With LDA, we obtain for MgZnF4 in Cmmm (+1.6% uniaxial strain along [010]) a d_max from Mg to its first coordination shell of 1.981 angstrom and an average strain perpendicular to the loading direction of -0.315 %.
With HSE06, we obtain for Ge2HfN4 in R3m a calculated energy gap of 2.2 eV.